Calculated properties

thermal ALD of NiSi on Ni/Si-terminated NiSi(010) (axes b < a < c) from Ni(EtCp)2, then Si2H6, doses: 10 Pa for 2 s then 100 Pa for 10 s, with 5 s purges; a mean-field microkinetic model on RPBE//rev-vdW-DF2 (worse than guessing on published processes) (remark: this model missed its lab check; may include a sideways shift of the top layer, which this method favours; growth from the precursor alone may be false; the model has no sink for the precursor's carbon, so any that stays limits growth; no growth of NiSi; that may be false, as this functional puts deposition too far uphill); net Ni growth per cycle (100 °C) 0.00 atoms/nm²; net Si growth per cycle (100 °C) 0.00 atoms/nm²; net Ni growth per cycle (200 °C) 0.00 atoms/nm²; net Si growth per cycle (200 °C) 0.00 atoms/nm²; net Ni growth per cycle (300 °C) 0.00 atoms/nm²; net Si growth per cycle (300 °C) 0.00 atoms/nm²
thermal Ni ALD on Ni(111) using Ni(Me-amd)2 followed by N₂H₄, doses: 10 Pa for 2 s then 100 Pa for 10 s, with 5 s purges, Me-amd: N,N'-dimethylacetamidinate; a mean-field microkinetic model on optB88-vdW//rev-vdW-DF2 (worse than guessing on published processes) (remark: this model missed its lab check; the model has no sink for the precursor's carbon, so any that stays limits growth; saturation is unsure, as dense layers rebuild the surface; no growth of Ni, with solid C favoured; that may be false, as this functional puts deposition too far uphill); net Ni growth per cycle (100 °C) 0.00 atoms/nm²; net Ni growth per cycle (200 °C) 0.00 atoms/nm²